First-principles data

At the r2SCAN with semicore states level, an O atom (bonded to 1 In, 1 Ga and 1 Zn at 1.84 to 2.05 Å) in amorphous InGaZnO4 of low density (5.24 g/cm³) (defect-free, quenched sample 6) (remark: such values missed their lab check; a learned potential made the glass) shows a ¹⁷O quadrupole coupling constant (C_Q) of 4.48 MHz.
At the r²SCAN level, an O atom (bonded to 3 Zn; to 4 Zn without the defect; 2.59 Å from the defect) at an O vacancy holding one H (charge +1; as H on metal; the missing O was bonded to 1 In, 1 Ga and 2 Zn; nearest metals Zn at 1.9 Å, Ga at 1.9 Å, In at 2.2 Å, Zn at 2.4 Å and In at 3.4 Å) in amorphous In-Ga-Zn oxide (In:Ga:Zn = 1:1:2) (remark: such values missed their lab check; a learned potential made the glass) shows a ¹⁷O quadrupole coupling constant (C_Q) of 2.87 MHz and an EFG asymmetry parameter η of 0.23.
According to LAK on r2SCAN geometries, an O atom (neighbours In at 2.17 Å (which has 4 O), In at 2.20 Å (6 O), In at 2.21 Å (5 O), In at 2.42 Å (5 O); 2.63 Å from the defect) at an O vacancy (charge 0; the missing O was bonded to 3 In; nearest metals In at 1.8 Å, In at 2.2 Å, In at 2.3 Å, In at 2.8 Å and Ga at 3.8 Å) in amorphous In-Ga oxide (In:Ga = 3:1) (remark: such values missed their lab check; a learned potential made the glass) has a ¹⁷O quadrupole coupling constant (C_Q) of -2.92 MHz and an EFG asymmetry parameter η of 0.78.
At the HSE06 on r2SCAN geometries level, an O atom (bonded to 3 In and 1 Zn; 3.80 Å from the defect) at interstitial H (charge -1; as H on metal; nearest metals Zn at 1.9 Å, In at 1.9 Å, In at 2.1 Å, In at 3.2 Å and In at 3.3 Å) in amorphous In-Ga-Zn-O (In:Ga:Zn = 2:2:1) (remark: such values missed their lab check; a learned potential made the glass; usually not the lowest form at this charge) shows a ¹⁷O quadrupole coupling constant (C_Q) of 1.21 MHz.
At the HSE06 on r2SCAN geometries level, an O atom (bonded to 1 In, 1 Ga and 2 Zn; 3.91 Å from the defect) at an O vacancy holding one H (charge +1; as H on metal; the missing O was bonded to 1 In, 1 Ga and 1 Zn; nearest metals Ga at 1.8 Å, In at 2.1 Å, Zn at 2.5 Å, Ga at 2.8 Å and Zn at 3.4 Å) in amorphous In-Ga-Zn-O (In:Ga:Zn = 1:2:1) (remark: such values missed their lab check; a learned potential made the glass) shows a ¹⁷O quadrupole coupling constant (C_Q) of 1.47 MHz.
At the HSE06 on r2SCAN geometries level, an O atom (bonded to 1 In, 1 Ga and 1 Zn; to 2 In, 1 Ga and 1 Zn without the defect; 3.39 Å from the defect) at an O vacancy (charge +2; the missing O was bonded to 1 Ga and 2 Zn; nearest metals Zn at 2.4 Å, Ga at 2.5 Å, Zn at 2.7 Å, Zn at 3.0 Å and Zn at 3.4 Å) in amorphous In-Ga-Zn-O (In:Ga:Zn = 5:1:3) (remark: such values missed their lab check; a learned potential made the glass; includes a lasting rearrangement of the glass) shows a ¹⁷O quadrupole coupling constant (C_Q) of 4.67 MHz.
At the r2SCAN with semicore states level, an O atom (bonded to 1 In and 2 Ga at 1.86 to 2.19 Å) (the lower in coupling of 2 such) in amorphous In-Ga-Zn-O (In:Ga:Zn = 2:1:1) (defect-free, quenched sample 6) (remark: such values missed their lab check; a learned potential made the glass) shows a ¹⁷O quadrupole coupling constant (C_Q) of 3.92 MHz.
At the HSE06 on r2SCAN geometries level, an O atom (bonded to 2 In and 2 Zn; 3.99 Å from the defect) at an O vacancy (charge +2; the missing O was bonded to 3 In and 1 Zn; nearest metals Zn at 1.9 Å, In at 2.3 Å, In at 2.6 Å, In at 2.7 Å and In at 3.2 Å) in amorphous In-Zn mixed oxide with a molar In-to-Zn ratio of 2:1 (remark: such values missed their lab check; a learned potential made the glass) shows a ¹⁷O quadrupole coupling constant (C_Q) of -2.27 MHz.
According to r²SCAN, an O atom (bonded to 3 In and 1 Zn; 3.67 Å from the defect) at an O vacancy holding one H (charge +1; as H on metal; the missing O was bonded to 2 In and 2 Zn; nearest metals Zn at 2.0 Å, In at 2.1 Å, In at 2.4 Å, Zn at 2.6 Å and Zn at 3.1 Å) in amorphous In-Ga-Zn-O (In:Ga:Zn = 3:1:1) (remark: such values missed their lab check; a learned potential made the glass) has a ¹⁷O quadrupole coupling constant (C_Q) of -1.94 MHz and an EFG asymmetry parameter η of 0.70.
At the HSE06 on r2SCAN geometries level, an O atom (bonded to 1 In and 3 Zn; 2.82 Å from the defect) at interstitial H (charge +1; as a hydroxyl; nearest metals In at 2.6 Å, In at 2.7 Å, Zn at 2.7 Å, Zn at 2.8 Å and Zn at 3.0 Å) in amorphous In-Ga-Zn-O (In:Ga:Zn = 2:1:2) (remark: such values missed their lab check; a learned potential made the glass) shows a ¹⁷O quadrupole coupling constant (C_Q) of -3.37 MHz.
At the HSE06 on r2SCAN geometries level, an O atom (bonded to 1 In, 2 Ga and 1 Zn at 1.87 to 2.23 Å) in amorphous In-Ga-Zn-O (In:Ga:Zn = 4:1:1) (defect-free, quenched sample 1) (remark: such values missed their lab check; a learned potential made the glass) shows a ¹⁷O quadrupole coupling constant (C_Q) of 3.38 MHz.
At the LAK on r2SCAN geometries level, an O atom (bonded to 3 In and 1 Ga; 2.96 Å from the defect) at interstitial H (charge -1; as a hydroxyl; nearest metals Ga at 2.5 Å, In at 2.5 Å, Ga at 2.6 Å, Ga at 3.0 Å and Ga at 3.0 Å) in amorphous In-Ga-Zn-O (In:Ga:Zn = 2:3:1) (remark: such values missed their lab check; a learned potential made the glass; it may ionize in a larger cell; metals trap two of the electrons, and in HSE06 such forms are almost never as stable as charge +1) shows a ¹⁷O quadrupole coupling constant (C_Q) of 3.03 MHz.
At the r²SCAN level, an O atom (bonded to 3 In and 1 Zn; 3.29 Å from the defect) at an O vacancy holding one H (charge -1; as H on metal; the missing O was bonded to 1 In, 1 Ga and 2 Zn; nearest metals Ga at 1.7 Å, Zn at 2.1 Å, In at 2.5 Å, Zn at 2.9 Å and Zn at 3.5 Å) in amorphous In-Ga-Zn-O (In:Ga:Zn = 4:2:3) (remark: such values missed their lab check; a learned potential made the glass; it may ionize in a larger cell; metals trap two of the electrons, and in HSE06 such forms are almost never as stable as charge +1) shows a ¹⁷O quadrupole coupling constant (C_Q) of -2.70 MHz and an EFG asymmetry parameter η of 0.28.
At the HSE06 on r2SCAN geometries level, an O atom (bonded to 3 Ga; 2.89 Å from the defect) at an O vacancy holding one H (charge +1; as H on metal; the missing O was bonded to 3 Ga; nearest metals Ga at 1.7 Å, Ga at 2.5 Å, Ga at 2.6 Å, Ga at 3.6 Å and Ga at 3.6 Å) in Ga2O3 with an amorphous structure (remark: such values missed their lab check; a learned potential made the glass; includes a lasting rearrangement of the glass) shows a ¹⁷O quadrupole coupling constant (C_Q) of 6.37 MHz.
According to HSE06 on r2SCAN geometries, an O atom (bonded to 2 Ga and 1 Zn; 3.69 Å from the defect) at an O vacancy holding two H (charge +2; as one H on metal and a hydroxyl; the missing O was bonded to 2 Ga and 2 Zn; nearest metals Ga at 1.8 Å, Zn at 2.6 Å, Zn at 2.9 Å, Ga at 3.0 Å and Zn at 3.1 Å) in amorphous Ga-Zn mixed oxide with a molar Ga-to-Zn ratio of 1:1 (remark: such values missed their lab check; a learned potential made the glass) has a ¹⁷O quadrupole coupling constant (C_Q) of 6.76 MHz.
At the HSE06 on r2SCAN geometries level, an O atom (bonded to 2 In and 1 Zn; 3.35 Å from the defect) at interstitial H (charge +1; as a hydroxyl; nearest metals Ga at 2.4 Å, Zn at 2.6 Å, In at 2.6 Å, Ga at 3.1 Å and Ga at 3.5 Å) in amorphous In-Ga-Zn oxide (In:Ga:Zn = 1:1:4) (remark: such values missed their lab check; a learned potential made the glass) shows a ¹⁷O quadrupole coupling constant (C_Q) of 6.33 MHz.
According to r²SCAN, an O atom (bonded to 1 In, 1 Ga and 1 Zn at 1.83 to 2.09 Å) in amorphous In-Ga-Zn-O (In:Ga:Zn = 1:3:2) (defect-free, quenched sample 3) (remark: such values missed their lab check; a learned potential made the glass) has a ¹⁷O quadrupole coupling constant (C_Q) of 5.25 MHz and an EFG asymmetry parameter η of 0.31.
At the r²SCAN level, an O atom (neighbours In at 2.02 Å (which has 4 O), In at 2.06 Å (6 O), In at 2.10 Å (5 O); 2.45 Å from the defect) at an O vacancy holding one H (charge +1; as H on metal; the missing O was bonded to 4 In; nearest metals In at 2.0 Å, In at 2.5 Å, In at 2.6 Å, In at 3.0 Å and In at 3.7 Å) in In2O3 with an amorphous structure (remark: such values missed their lab check; a learned potential made the glass) shows a ¹⁷O quadrupole coupling constant (C_Q) of 4.84 MHz and an EFG asymmetry parameter η of 0.34.